Simulation summary

According to r²SCAN+rVV10, TaBS (R-3m) has an unscreened free-carrier plasma energy ħω_p of 2.96 eV, a lowest principal unscreened plasma frequency of 0.32 eV, a position of the lowest plasmon resonance of 23.03 eV, a solar absorptance αs (opaque) of 55 %, a daylight transmittance of a 10 nm film of 39 % and a spectral width of the indefinite-permittivity range of 0.01 eV.
At the r2SCAN level, Sc6CoAl2 (P-62m) shows an unscreened free-carrier plasma energy ħω_p of 2.56 eV, a lowest principal unscreened plasma frequency of 1.60 eV, a position of the lowest plasmon resonance of 13.76 eV, a localized surface plasmon resonance quality factor −ε1/ε2 at 633 nm of 0.02, a solar absorptance αs (opaque) of 47 % and a daylight transmittance of a 10 nm film of 33 %.
At the r2SCAN level, Sc2MgCBi (P4/mmm) shows an unscreened free-carrier plasma energy ħω_p of 3.27 eV, a lowest principal unscreened plasma frequency of 3.08 eV, a position of the lowest plasmon resonance of 12.23 eV, a solar absorptance αs (opaque) of 56 %, a daylight transmittance of a 10 nm film of 30 % and a spectral width of the indefinite-permittivity range of 0.00 eV.
According to r2SCAN, YAu2Zn3 (P6/mmm) has an unscreened free-carrier plasma energy ħω_p of 4.88 eV, a lowest principal unscreened plasma frequency of 4.16 eV, a position of the lowest plasmon resonance of 10.22 eV, a localized surface plasmon resonance quality factor −ε1/ε2 at 633 nm of 0.77, a solar absorptance αs (opaque) of 33 % and a daylight transmittance of a 10 nm film of 40 %.
According to r2SCAN, TaNb12In3 (Pmmm) has an unscreened free-carrier plasma energy ħω_p of 2.87 eV, a lowest principal unscreened plasma frequency of 2.74 eV, a position of the lowest plasmon resonance of 19.51 eV, a localized surface plasmon resonance quality factor −ε1/ε2 at 633 nm of 0.19, a solar absorptance αs (opaque) of 35 % and a daylight transmittance of a 10 nm film of 18 %.
At the r2SCAN level, Li2MgPd2In2 (R-3m) shows an unscreened free-carrier plasma energy ħω_p of 6.34 eV, a lowest principal unscreened plasma frequency of 6.17 eV, a position of the lowest plasmon resonance of 11.92 eV, a localized surface plasmon resonance quality factor −ε1/ε2 at 633 nm of 1.7, a solar absorptance αs (opaque) of 29 % and a daylight transmittance of a 10 nm film of 51 %.
At the r²SCAN+rVV10 level, Ca2SnBi5 (Cmmm) shows an unscreened free-carrier plasma energy ħω_p of 6.35 eV, a lowest principal unscreened plasma frequency of 6.29 eV, a position of the lowest plasmon resonance of 13.32 eV, a localized surface plasmon resonance quality factor −ε1/ε2 at 633 nm of 1.5, a solar absorptance αs (opaque) of 21 % and a daylight transmittance of a 10 nm film of 24 %.
According to r2SCAN, SrRh2Al10 (Cmcm) has an unscreened free-carrier plasma energy ħω_p of 2.81 eV, a lowest principal unscreened plasma frequency of 2.65 eV, a position of the lowest plasmon resonance of 16.18 eV, a solar absorptance αs (opaque) of 38 %, a daylight transmittance of a 10 nm film of 13 % and a spectral width of the indefinite-permittivity range of 0.00 eV.
According to r2SCAN, Sc2Rh5GeSi2 (P4/mbm) has an unscreened free-carrier plasma energy ħω_p of 4.03 eV, a lowest principal unscreened plasma frequency of 2.19 eV, a position of the lowest plasmon resonance of 18.97 eV, a solar absorptance αs (opaque) of 47 %, a daylight transmittance of a 10 nm film of 27 % and a spectral width of the indefinite-permittivity range of 0.00 eV.
At the r2SCAN level, ScRu2Al2 (P4/mbm) shows an unscreened free-carrier plasma energy ħω_p of 3.61 eV, a lowest principal unscreened plasma frequency of 3.05 eV, a position of the lowest plasmon resonance of 18.63 eV, a localized surface plasmon resonance quality factor −ε1/ε2 at 633 nm of 0.11, a solar absorptance αs (opaque) of 44 % and a daylight transmittance of a 10 nm film of 26 %.
At the r²SCAN+rVV10 level, La2Pd2Bi (P4/mbm) shows an unscreened free-carrier plasma energy ħω_p of 3.30 eV, a lowest principal unscreened plasma frequency of 3.00 eV, a position of the lowest plasmon resonance of 10.89 eV, a solar absorptance αs (opaque) of 48 %, a daylight transmittance of a 10 nm film of 31 % and a spectral width of the indefinite-permittivity range of 0.00 eV.
At the r2SCAN level, Ir3Ga2Al (P4/mmm) shows an unscreened free-carrier plasma energy ħω_p of 4.43 eV, a lowest principal unscreened plasma frequency of 4.34 eV, a position of the lowest plasmon resonance of 20.02 eV, a solar absorptance αs (opaque) of 48 %, a daylight transmittance of a 10 nm film of 30 % and a spectral width of the indefinite-permittivity range of 0.00 eV.
At the r2SCAN level, Pd2Cu3Ag (P4/mmm) shows an unscreened free-carrier plasma energy ħω_p of 5.90 eV, a localized surface plasmon resonance quality factor −ε1/ε2 at 633 nm of 0.61, a solar absorptance αs (opaque) of 33 %, a daylight transmittance of a 10 nm film of 29 %, a spectral width of the indefinite-permittivity range of 0.00 eV and an avg. Im ε_inter for λ from 800 to 2500 nm of 34.
According to r2SCAN, Ba4MgSn3O12 (Im-3m) has an unscreened free-carrier plasma energy ħω_p of 1.43 eV, a position of the lowest plasmon resonance of 1.28 eV, a transparency window width above the plasmon energy of 4.72 eV, a solar absorptance αs (opaque) of 83 %, a daylight transmittance of a 10 nm film of 97 % and an avg. Im ε_inter for λ from 800 to 2500 nm of 2.6.
At the r2SCAN level, Pd4P (I41/a) shows an unscreened free-carrier plasma energy ħω_p of 4.15 eV, a lowest principal unscreened plasma frequency of 3.71 eV, a localized surface plasmon resonance quality factor −ε1/ε2 at 633 nm of 0.49, a solar absorptance αs (opaque) of 37 %, a daylight transmittance of a 10 nm film of 32 % and a spectral width of the indefinite-permittivity range of 0.00 eV.
At the r2SCAN level, Li8Hg3 (R-3m) shows an unscreened free-carrier plasma energy ħω_p of 5.79 eV, a lowest principal unscreened plasma frequency of 5.51 eV, a position of the lowest plasmon resonance of 7.40 eV, a localized surface plasmon resonance quality factor −ε1/ε2 at 633 nm of 4.5, a solar absorptance αs (opaque) of 13 % and a daylight transmittance of a 10 nm film of 57 %.
According to r2SCAN, Ca2InBiN (P4/mmm) has an unscreened free-carrier plasma energy ħω_p of 3.60 eV, a lowest principal unscreened plasma frequency of 2.89 eV, a position of the lowest plasmon resonance of 1.18 eV, an interband transition threshold of 1.24 eV, a transparency window width above the plasmon energy of 0.06 eV and a solar absorptance αs (opaque) of 52 %.
At the r2SCAN level, Mn3Co (P4/mmm) shows an unscreened free-carrier plasma energy ħω_p of 4.41 eV, a lowest principal unscreened plasma frequency of 3.90 eV, a position of the lowest plasmon resonance of 14.97 eV, a solar absorptance αs (opaque) of 48 %, a daylight transmittance of a 10 nm film of 21 % and a spectral width of the indefinite-permittivity range of 0.00 eV.
According to r2SCAN, NbRh4In3 (I4/mmm) has an unscreened free-carrier plasma energy ħω_p of 2.50 eV, a lowest principal unscreened plasma frequency of 2.28 eV, a position of the lowest plasmon resonance of 13.06 eV, a solar absorptance αs (opaque) of 45 %, a daylight transmittance of a 10 nm film of 15 % and a spectral width of the indefinite-permittivity range of 0.00 eV.
According to r2SCAN, Zn4Al5 (I4/mmm) has an unscreened free-carrier plasma energy ħω_p of 11.04 eV, a lowest principal unscreened plasma frequency of 10.83 eV, a position of the lowest plasmon resonance of 14.74 eV, a localized surface plasmon resonance quality factor −ε1/ε2 at 633 nm of 0.50, a solar absorptance αs (opaque) of 12 % and a daylight transmittance of a 10 nm film of 7 %.
At the r2SCAN level, NiPdB (Fdd2) shows an unscreened free-carrier plasma energy ħω_p of 3.62 eV, a lowest principal unscreened plasma frequency of 3.26 eV, a position of the lowest plasmon resonance of 9.74 eV, a localized surface plasmon resonance quality factor −ε1/ε2 at 633 nm of 0.12, a solar absorptance αs (opaque) of 42 % and a daylight transmittance of a 10 nm film of 28 %.
According to r2SCAN, SrRhGa3 (I4mm) has an unscreened free-carrier plasma energy ħω_p of 5.38 eV, a lowest principal unscreened plasma frequency of 4.53 eV, a position of the lowest plasmon resonance of 12.92 eV, a localized surface plasmon resonance quality factor −ε1/ε2 at 633 nm of 1.2, a solar absorptance αs (opaque) of 30 % and a daylight transmittance of a 10 nm film of 35 %.
According to r2SCAN, Ca2ZrPd9 (P4/mmm) has an unscreened free-carrier plasma energy ħω_p of 3.63 eV, a position of the lowest plasmon resonance of 9.10 eV, a solar absorptance αs (opaque) of 47 %, a daylight transmittance of a 10 nm film of 17 %, a spectral width of the indefinite-permittivity range of 0.00 eV and an avg. Im ε_inter for λ from 800 to 2500 nm of 21.
According to r2SCAN, LiPtAl2 (Fm-3m) has an unscreened free-carrier plasma energy ħω_p of 7.14 eV, a position of the lowest plasmon resonance of 2.28 eV, a transparency window width above the plasmon energy of 0.24 eV, a localized surface plasmon resonance quality factor −ε1/ε2 at 633 nm of 3.6, a solar absorptance αs (opaque) of 30 % and a daylight transmittance of a 10 nm film of 85 %.